* MnFe2Co [#10], (001)-plane biaxial strain: -2%: PBE d_max from Fe to its first coordination shell 2.491 Å, strain perpendicular to the (001) plane 1.633 %
* CoFe [#38], under uniaxial strain of -1.5% in the [001] direction: PBE d_max from Fe to its first coordination shell 2.466 Å, ⟨ε⊥⟩ 0.444 %
* Mn2Fe2PdNi11 [#38], (100)-plane biaxial strain: -1%: PBEsol d_max from Fe to its first coordination shell 2.535 Å, strain perpendicular to the (100) plane 1.170 %
* beta-FeB [#62]: PBE d_max from Fe to its first coordination shell 2.162 Å
* Fe3Ni4Hg [#47], (001)-plane biaxial strain: -0.8%: PBE d_max from Fe to its first coordination shell 2.751 Å, strain perpendicular to the (001) plane 1.102 %
* FeCo7 [#69], (010)-plane biaxial strain: -1%: PBE d_max from Fe to its first coordination shell 2.508 Å, strain perpendicular to the (010) plane 1.244 %
* FeNiSi2 [P21], -4.5% biaxial strain in the (001) plane: PBE d_max from Fe to its first coordination shell 2.891 Å, strain perpendicular to the (001) plane 4.525 %
* FeGe2 [#69], (110)-plane biaxial strain: -2%: PBEsol d_max from Fe to its first coordination shell 2.515 Å, strain perpendicular to the (110) plane 1.124 %
* Zr2FeSe2S2 [#8], (001)-plane biaxial strain: -0.5%: PBE d_max from Fe to its first coordination shell 2.460 Å, strain perpendicular to the (001) plane 0.398 %
* RuFeTe4 [#10], under uniaxial strain of -1% in the [010] direction: LDA d_max from Fe to its first coordination shell 2.523 Å, ⟨ε⊥⟩ 0.266 %
* FeSb [Cmcm]: PBEsol d_max from Fe to its first coordination shell 2.598 Å
* FeCoB2 [#26], (001)-plane biaxial strain: -2.4%: PBEsol d_max from Fe to its first coordination shell 2.136 Å, strain perpendicular to the (001) plane 2.964 %
* Fe2PtPdNi4 [#47], (001)-plane biaxial strain: +2%: PBEsol d_max from Fe to its first coordination shell 2.610 Å, strain perpendicular to the (001) plane -2.290 %
* FeNi7 [#65], under uniaxial strain of +1.2% in the [001] direction: PBEsol d_max from Fe to its first coordination shell 2.487 Å, ⟨ε⊥⟩ -0.349 %
* MnFe2 [#69], (010)-plane biaxial strain: +1.6%: PBE d_max from Fe to its first coordination shell 2.505 Å, strain perpendicular to the (010) plane -1.380 %
* Fe3C [#62], (100)-plane biaxial strain: -0.75%: PBEsol d_max from Fe to its first coordination shell 1.972 Å
* SrFe2P4O14 [P-1], +3% biaxial strain in the (001) plane: PBEsol (remark: not the ground state) d_max from Fe to its first coordination shell 2.153 Å, strain perpendicular to the (001) plane -2.390 %
* MnFeNiO4 [#74], under an applied pressure of 5 GPa: PBEsol d_max from Fe to its first coordination shell 1.881 Å, volumetric strain -2.434 %
* FeCoB [#46]: PBEsol d_max from Fe to its first coordination shell 2.650 Å
* Fe4CoPdNi2 [#38], (001)-plane biaxial strain: +3%: PBEsol d_max from Fe to its first coordination shell 2.704 Å, strain perpendicular to the (001) plane -2.361 %
* Fe3CoB4 [#6], under uniaxial strain of +1% in the [001] direction: r2SCAN d_max from Fe to its first coordination shell 2.197 Å, ⟨ε⊥⟩ -0.268 %
* Fe5Ni [#12], under uniaxial strain of +2.4% in the [010] direction: PBEsol d_max from Fe to its first coordination shell 2.450 Å, ⟨ε⊥⟩ -0.987 %
* Fe5CoB6 [#38]: PBE d_max from Fe to its first coordination shell 2.168 Å
* MnFe2Co2Ni7 [Amm2]: PBEsol d_max from Fe to its first coordination shell 2.491 Å